Simulation summary

[PBEsol-1/2 on Ag 4d and Se 4p] Ag₃AsSe₄ in #31, shells: Ag 4d Se 4p: ΔEg (smallest vertical gap minus band gap, PBEsol-1/2 on the Ag 4d and Se 4p shells) = 0.12 eV
[GGA-PBEsol] Sc5TaN6 in C2/m: K0 = 237 GPa
[r2SCAN+rVV10] Ta₂ZrC₂ in #166: E_form = -0.85 eV/atom
[r²SCAN] c-silicon(110): surface energy σ = 1.73 J/m^2 [observed: surface energy 1.81 J/m² (single crystal, (110) face, double cantilever beam)]
[r²SCAN] Cu2ZnAl in Pmm2: magnetization M = 0.00 μ_B/atom
[r2SCAN+rVV10] AlMgON in #160: V/N = 11.0 Å³ per atom
[r²SCAN] Cd₃AgSc₄ in #123, neutral scandium vacancy defect, Sc-rich: formation energy = 1.53 eV
[r2SCAN+rVV10] CuGeAsTe in #29: E_form = -0.06 eV/atom
[vdW-DF-cx] Bi₄GeS₇ in #12: V/N = 24.3 Å³ per atom
[r2SCAN+rVV10] AuCs₄(311) in #65: surface energy σ = 0.12 J/m^2
[r²SCAN] Cd₄Te₄O₁₄(001) in #2: ionization energy = 6.05 eV
[r²SCAN] GaPt₅Mn₂ in #55: maximum magnetic moment on an individual atom = 4.09 μB, net magnetization = 0.00 T, absolute spin polarisation at the Fermi level = 0.00 %, energy change from FM to the most stable non-FM ordering = -5 meV per magnetic atom
[r²SCAN] Tl2SeO4 in Pnma, (103) surface: surface energy σ = 0.16 J/m^2
[r2SCAN, without spin-orbit coupling, over all directions] GaInAg₂O₄ in #164: me* = 0.33 mₑ
[r2SCAN+rVV10] MoZn₃Hg₈Te₁₂(010) in #1: surface energy σ = 0.30 J/m^2
[r²SCAN] Hf2Ta2NbC5 in R3m: E_form = -0.85 eV/atom